When GaAlNAs [P3m1] is calculated with PET-OMAD-S (machine-learned potential), the volume per atom is 16.5 A^3/atom.
We ran LDA on Al4As3Sb [R3m] (remark: doubtful) and found that its me* is 0.32 m_0.
When NiBe [Pm-3m] is calculated with PW91, the mean density of states in a window of roughly ±0.2 eV centred on EF is 0.480 states/eV per atom and the avg. Fermi velocity vF is 4.152 10⁵ m/s.
When Pd2ZnBi [Fm-3m] is calculated with PBE, the formation energy from the elements is -0.26 eV atom⁻¹.